Simulation summary

With PBEsol+DMFT, we obtain for AgInMnTe3 [P1, #1] a largest long-lived d-shell local moment in the paramagnetic state of 4.798 μ_B and a largest instantaneous d-electron local moment of 4.820 μ_B.
With TASK, we obtain for AlNTi2 MAX phase a D(E) averaged from about 0.4 eV below to about 0.4 eV above E_F of 0.398 states/eV per atom.
With GGA-PBEsol, we obtain for N5Sc4Y [I4/m, #87] a Voigt–Reuss–Hill shear modulus of 152.1 GPa, a Young's modulus E in the Hill approximation of 364.1 GPa, a C11 of 404.9 GPa, a C12 of 99.56 GPa, a C13 of 99.15 GPa and a C33 of 395.6 GPa.
With r²SCAN, we obtain for Ga_Si in Ag2SiTe4Zn [I-42m, #121] (1-in-5 replacement) a lattice parameter a of 6.069 Å, a unit cell dimension c of 13.02 Å, an average distance from the impurity site to the 4 nearest atoms of 2.636 Å and a ΔV_atom/V_atom of 0.107 %.
Calculations on the (101) surface of Nb3B2 [P4/mbm] (4.3 Å film) with r²SCAN yield a workfunction of 3.70 eV. Measurements on Nb3B2 (P4/mbm) find a work function of 3.37 eV (298 K).
With GGA-PBEsol, we obtain for S_i[0] in Ga3In2P3S3 [Pm, #6] (33 atoms per supercell, pure elements as reference) an E_form of 0.46 eV.
With MGGAC, we obtain for Li substituting for Pd (4-fold site) in ScPd7Ga2 [I4/mmm] (7.14% Li) a D(E) averaged from about 0.4 eV below to about 0.4 eV above E_F of 0.255 states/eV per atom.
Calculations on Ni_Fe[0] in Fe2Hf3Ni [P4/mmm, #123] (24 atoms per supercell) with r2SCAN-L yield a D(E) averaged from about 0.4 eV below to about 0.4 eV above E_F of 0.780 states/eV per atom.
Calculations on AlMnNiRu(110) [F-43m, #216] (4.1 Å thick layer) with MACE-MPA-0 (machine-learned potential) yield a surface energy per unit area of 1.79 J/m^2.
Calculations on AlMg4Pd(100) [I422, #97] (10.1 Å thick layer) with LDA yield a workfunction of 3.74 eV.
Calculations on Co_Rh in Fe7Rh [Im-3m, #229] (1-in-4 replacement) with PBEsol+DMFT yield a largest long-lived d-shell local moment in the paramagnetic state of 2.110 μ_B and a largest instantaneous d-electron local moment of 2.505 μ_B.
Calculations on AgAlLaY [F-43m, #216] with r²SCAN yield a lattice parameter a of 7.490 Å, a density of 5.732 g/cc, a mean nearest-neighbour (NN) spacing of 3.243 Å and a minimum distance between any two atoms of 3.243 Å.
With HSE, we obtain for BaCuGa2(001) [Cmcm, #63] (10.6 Å thick layer) a D(E) averaged from about 0.2 eV below to about 0.2 eV above E_F of 0.327 states/eV per atom.
Calculations on FeSi-type GaPd with HSEsol yield a D(E) averaged from about 0.2 eV below to about 0.2 eV above E_F of 0.226 states/eV per atom.
Calculations on a vanadium atom occupying a molybdenum lattice site (next to 3 S and 3 Se) in Mo2S3Se3W [P3m1, #156] (1-in-8 replacement) with LDA yield a calculated E_LUMO − E_HOMO of 0.000 eV.
Calculations on lanthanum orthoniobate(101) [I4_1/a, #88] (4.9 Å thick layer) with r²SCAN yield a conduction band minimum below the vacuum level of 2.14 eV.
Calculations on Sb substituting for Cd in CdHg2Se3 [Cc] (25% Sb) with LDA yield a calculated E_LUMO − E_HOMO of 0.000 eV.
Calculations on Ge5SSe3Te [R3m, #160] with LDA (remark: doubtful: it includes the strain energy of another functional's geometry) yield a formation energy of -0.21 eV atom⁻¹.
Calculations on Sb substituting for Nb in Ba2DyNbO6 [Fm-3m] (1 in 4) with GGA-PBEsol (remark: doubtful: the cells may be in different spin or electronic states, so their differences needn't come from the stated change) yield a D(E) averaged from about 0.4 eV below to about 0.4 eV above E_F of 0.541 states/eV per atom and a maximum spin magnetic moment on a single atom of 4.835 μ_B.
With LDA, we obtain for Br2Cl4CsRbRu [I-4m2, #119] an average volume per atom of 26.3 Å^3/atom.
With r2SCAN+D3(BJ), we obtain for Te_Se[0] (site 2 of 4) in HfSe2Te2Zr [P3m1, #156] (48 atoms per supercell) a D(E) averaged from about 0.4 eV below to about 0.4 eV above E_F of 0.187 states/eV per atom.
With GGA-PBEsol, we obtain for As2BIn3Sb2(010) [Cm, #8] (8.4 Å thick layer) a calculated smallest direct gap of 0.904 eV.
With r²SCAN, we obtain for Vac_Ni[0] in MgNiPdSc [F-43m, #216] (32 atoms per supercell) an average outward relaxation of the first-neighbor shell around the defect of 0.001 Å and a maximum host-atom displacement of 0.040 Å.
With HSE, we obtain for Sb_Hf in 1T-hafnium(IV) telluride [P-3m1, #164] (1-in-9 replacement) (remark: doubtful) a D(E) averaged from about 0.4 eV below to about 0.4 eV above E_F of 0.215 states/eV per atom.
Calculations on Sn_Al in AlIn6N7 [R3m, #160] (1-in-4 replacement) with GAM (remark: doubtful: it includes the strain energy of another functional's geometry) yield a substitution energy E_sub of 0.91 eV.
Calculations on N_C in CHf2Sb [R-3m, #166] (1-in-7 replacement) with BEEF-vdW yield a D(E) averaged from about 0.4 eV below to about 0.4 eV above E_F of 0.544 states/eV per atom.
With HSE, we obtain for CoSiZr(010) [Pnma, #62] (5.7 Å thick layer) (remark: doubtful: it includes the strain energy of another functional's geometry) a surface energy per unit area of 2.54 J/m^2.
Calculations on the (100) surface of BaPd2InAl [P4/nmm] (9.1 Å film) with GGA-PBEsol yield a surface energy per unit area of 0.86 J/m^2.
With HSE, we obtain for I_Te in palladium ditelluride [P-3m1, #164] (8.33% I-doped) a D(E) averaged from about 0.4 eV below to about 0.4 eV above E_F of 0.384 states/eV per atom.
Calculations on barium zinc oxide(110) [Pna2_1, #33] (9.6 Å thick layer) with r2SCAN+D3(BJ) yield a valence band maximum below the vacuum level of 2.80 eV.
Calculations on Co4NiPd [P-6m2, #187] with EAM (force field) (remark: without LO-TO splitting) yield a top zone-centre optical mode of 307 cm^-1.
Calculations on a neutral H interstitial in SrNi4SbAs2 [P4/mmm] (32-atom cell, from the pure elements) with MACE-MPA-0 (machine-learned potential) yield an E_form of 0.27 eV.